CoIrScTi (F-43m, No. 216) by PBEsol+DMFT -> largest lasting moment of a d shell in the paramagnet 0.622 μB, largest instantaneous moment of a d shell 1.592 μB
wurtzite-stannite Cu2HgS4Si, tellurium atom occupying a copper lattice site (Te(Cu)), 1 of 8 replaced by r2SCAN meta-GGA -> mean distance from the doped site to its 4 nearest neighbours 2.718 Å, change in volume per atom 5.154 %
AgAl3Ta2 (P63/mmc, No. 194) by r2SCAN meta-GGA -> formation energy -0.27 eV/atom
Al3CoNi2Zr3 (10-10) surface (P-62m, No. 189), 5.9 Å thick film by DFT-LDA (remark: doubtful: it includes the strain energy of another functional's geometry) -> surface energy 2.35 J/m2
TiPt5 (Cmmm) by DFT (PBEsol) (remark: without LO-TO splitting) -> highest zone-center phonon frequency 235 cm-1
α-quartz silica (P3221, No. 154), ytterbium atom occupying a silicon lattice site (Yb(Si)), 1 of 9 replaced by DFT (PBEsol) -> lattice constant a 5.232 Å, lattice constant c 5.546 Å, mean distance from the doped site to its 4 nearest neighbours 2.051 Å, change in volume per atom 8.593 %
Fe4CoAl2 (R-3m), neutral Fe-on-Co antisite, 28-atom cell, from the pure elements by DFT-LDA (remark: doubtful: it includes the strain energy of another functional's geometry) -> formation energy 0.47 eV
CoFe5Pt4 (Pmmm, No. 47) by EAM (force field) -> volume 12.5 Å³/atom
HgTe3Zn2 (010) surface (Imm2, No. 44), 19.7 Å thick film by vdW-DF3-opt2 -> ionization energy 5.10 eV
Nb5Bi (Cmmm), (100) surface, 4.6 Å film by AM05 -> work function 3.89 eV
Ni2SbTe3 (P-3m1, No. 164), gallium atom occupying a nickel lattice site (Ga(Ni)) (next to 6 Te), 1 of 12 replaced by PBEsol+DMFT -> largest lasting moment of a d shell in the paramagnet 0.107 μB, largest instantaneous moment of a d shell 1.007 μB
AlCoPdSc (110) surface (F-43m, No. 216), 6.5 Å thick film by DFT (PBEsol) -> work function 4.12 eV
AsIn4P2Sb (Cm, No. 8), neutral indium vacancy (V(In)) (site 2 of 8), 32-site supercell by DFT-LDA -> theoretical gap between filled and empty levels 0.000 eV
Ba3Ti2MnO9 (P-3m1), neutral Ti vacancy, 30-atom cell, from the pure elements by r2SCAN+rVV10 (remark: doubtful: it includes the strain energy of another functional's geometry) -> formation energy 14.02 eV
Ca2O8Ru3 (110) surface (C2/m, No. 12), 14.9 Å thick film by DFT (PBEsol) -> density of states within about 0.2 eV of the Fermi level 0.569 states/eV per atom, spin polarisation near the Fermi level -9.38 %, largest spin moment on one atom 0.280 μB
La6CN2 (P-1), (110) surface, 9.2 Å film by DFT-LDA (remark: doubtful: it includes the strain energy of another functional's geometry) -> surface energy 0.89 J/m2
3R-copper indium oxide, gadolinium atom occupying an indium lattice site (Gd(In)), 1 of 7 replaced by SCAN+rVV10 -> theoretical widest gap near the Fermi level 0.910 eV, theoretical gap between filled and empty levels 0.910 eV
K2TeBr4I2 (I4/m), Bi substituting for Te, 1 in 4 by r2SCAN meta-GGA -> lattice constant a 7.673 Å, lattice constant c 11.46 Å, mean distance from the doped site to its 6 nearest neighbours 2.874 Å, change in volume per atom 0.470 %
BiScZr (I4/mmm, No. 139), tantalum atom occupying a zirconium lattice site (Ta(Zr)), 1 of 10 replaced by HSE06 hybrid DFT -> density of states within about 0.4 eV of the Fermi level 0.738 states/eV per atom
GaYZr2 (110) surface (Cmcm, No. 63), 8.3 Å thick film by rMS-RPBEl -> density of states within about 0.2 eV of the Fermi level 1.094 states/eV per atom
CoNi5Si6 (Pmm2), neutral Si vacancy (site 4 of 6), 48-atom cell by DFT (PBEsol) -> density of states within about 0.4 eV of the Fermi level 0.306 states/eV per atom, spin polarisation near the Fermi level -7.78 %, net spin moment of the cell 1.17 μB, largest spin moment on one atom 0.603 μB
Ca2HfO4 (Pbam), (100) surface, 11.4 Å film by r2SCAN+SOC -> surface energy 1.57 J/m2
ordered CdS0.4Se0.6 (I-4m2, No. 119), neutral sulfur vacancy (V(S)), 30-site supercell by DFT (PBEsol) -> theoretical widest gap near the Fermi level 1.082 eV, theoretical gap between filled and empty levels 1.082 eV
ordered In0.5Al0.5P (Pm, No. 6), lead atom occupying an indium lattice site (Pb(In)) (site 3 of 3), 1 of 6 replaced by r2SCAN+rVV10 (remark: doubtful) -> net spin moment of the cell 0.111 μB, largest spin moment on one atom 0.020 μB
CoGeNi3Si3Y2 (P-4m2, No. 115) by r2SCAN meta-GGA -> lattice constant a 3.964 Å, lattice constant c 9.491 Å, density 6.343 g/cm³, mean distance to the nearest neighbour 2.462 Å, mean distance from Ge to its 4 nearest neighbours 2.338 Å, mean distance from Si to its 4 nearest neighbours 2.321 Å
Pb4SnS5 (C2/m) by HSE06 hybrid DFT -> theoretical smallest direct gap 0.578 eV
CdSe2TeZn2 (Cm, No. 8), neutral selenium vacancy (V(Se)) (next to 1 Cd and 3 Zn), 36-atom host supercell, chemical potentials taken from the elemental phases by r2SCAN+D4 (remark: doubtful: it includes the strain energy of another functional's geometry) -> formation energy 3.54 eV
GeZr3 (I-4, No. 82) by r2SCAN meta-GGA -> density of states within about 0.4 eV of the Fermi level 0.916 states/eV per atom
Ge2Pt7Zr (I4/mmm, No. 139) by r2SCAN+D3(BJ) -> volume 16.2 Å³/atom
C6FeMn2N6 (P-31m, No. 162), neutral nitrogen vacancy (V(N)), 30-site supercell by DFT (PBEsol) -> net spin moment of the cell 3 μB, largest spin moment on one atom 4.176 μB
ordered Sr0.5Ca0.5F (R-3m, No. 166) by DFT (PBEsol) -> volume 22.5 Å³/atom
AlN (aluminum nitride), iridium atom occupying an aluminum lattice site (Ir(Al)), 1 of 24 replaced by r2SCAN-L (remark: doubtful: it includes the strain energy of another functional's geometry) -> substitution energy 7.43 eV